Computed values

TaRhPtCu [No. 216] | WC | electronic DOS in a window of about ±0.2 eV centered on the Fermi energy: 0.753 states/eV per atom | ⟨vF⟩: 3.617 10⁵ m/s
Cu₃Sn₄ [No. 12] | HSE06 hybrid DFT | calculated band gap: 0.0 eV
MoSnO4 [P213], +3% biaxial strain in the (001) plane | HSE06 hybrid DFT | calculated band gap: 4.0 eV
Cs₂SN₂ [No. 166] | DFT-LDA | E_f: -0.8 eV/atom
Sb2S2Te [R3m] | vdW-DF2 | volume per atom: 30 Å^3/atom
PtSn₃S₇Se [No. 160] | HSE12 | calculated band gap: 1.9 eV
La2AlInO6 [P21/c] | r2SCAN+rVV10 | volume per atom: 12 Å^3/atom
Cs₂TeCl₄Br₂ [No. 139] | DFT (PBEsol) | bulk modulus: 11 GPa
YNi₂Zn [No. 194] | HSE06 hybrid DFT | electronic DOS in a window of about ±0.2 eV centered on the Fermi energy: 0.420 states/eV per atom
CuCd2GaTe4 [I-4] | r2SCAN meta-GGA (remark: without LO-TO splitting) | ω_max(Γ): 203 cm-1
Ca₃Al₂Te₆ [No. 146], -2% biaxial strain in the (0001) plane | DFT-LDA | calculated Eg (direct): 1.197 eV
MoN2 [P-6m2], +2.25% biaxial strain in the (0001) plane | r2SCAN meta-GGA | cell length a: 2.975 Å | unit cell dimension c: 3.849 Å | mass density: 6.977 g/cm³ | average nearest-neighbour interatomic distance: 1.637 Å | min. N–1NN distance: 1.400 Å | longest N–X distance (X = first-shell neighbor): 1.400 Å